Calculated properties

Q: What does r2SCAN+SOC give for Al6Sc2Y (10-10) [#191] (20.1 Å thick layer)?
A: The work function is 4.38 eV.